PBE+D3(BJ) gives MoNbSe4 (molybdenum niobium selenide) (P-6m2, #187) ((0001) plane strained biaxially by +1.6%, remaining dimensions unchanged) an average nearest-neighbor distance of 2.573 Å, a d_min(Se–first shell) of 2.554 Å and a longest Se bond length in the first coordination shell of 2.591 Å.